Computed values

Formula, Symmetry, Case, Theory, Result, experimental value
LaBi6RuO8(NO3)8, Cm, -, r2SCAN+rVV10, mass density 5.74 g cm⁻³; energy above the convex hull of competing phases 106 meV/atom; cohesive energy per atom 4.09 eV per atom, -
MnGaO3, Ibca, -, DFT-r2SCAN, magnetic moment per atom 0.00 μB/atom, -
fergusonite lanthanum niobate, -, "neutral O vacancy (V_O), under oxygen-rich conditions", DFT-r2SCAN, formation enthalpy 6.10 eV, -
barium thorate, Pnma, -, DFT-r2SCAN, mass density 7.58 g cm⁻³; energy above the convex hull of competing phases 10 meV/atom; cohesive energy per atom 6.93 eV per atom, BaThO3 (phase not stated): density = 7.66 g/cm³
BiNiO4, I4_1md, -, DFT-r2SCAN, magnetic moment per atom 0.17 μB/atom, -
RbB5C, P4/m, -, r2SCAN+rVV10, E_f -0.12 eV per atom, -
ZrPtAu2, Pmmn, -, DFT-r2SCAN, magnetic moment per atom 0.00 μB/atom, -
CuMg23Cd7InO32, Cm, (010) surface, DFT-r2SCAN, surface energy γ 1.30 J m-2, -
diopside (CaMgSi2O6), C2/c, -, DFT-r2SCAN, mass density 3.27 g cm⁻³; energy above the convex hull of competing phases -16 meV/atom; cohesive energy per atom 6.21 eV per atom, "density = 3.3 g/cm³ (diopside, approximate value)"
Fe8Co2Si, C2/m, -, DFT-r2SCAN, compression modulus 181 GPa, -
Mn2Co5Si12, I4/mmm, -, DFT-r2SCAN, compression modulus 155 GPa, -
RbLa2ThSb2Te2, R-3m, -, r2SCAN+rVV10, magnetic moment per atom 0.00 μB/atom, -
Mn4AlN5, R-3m, -, DFT-r2SCAN, magnetic moment per atom 0.00 μB/atom, -
InCrTeO6, P-31c, -, r2SCAN+U, mass density 6.29 g cm⁻³; energy above the convex hull of competing phases 13 meV/atom, -
CrB-type tungsten monoboride, -, (130) surface, DFT-PBEsol, surface energy γ 2.82 J m-2, -
Sc2Zr2Tl4C3, P-3m1, -, DFT-r2SCAN, E_f -0.57 eV per atom, -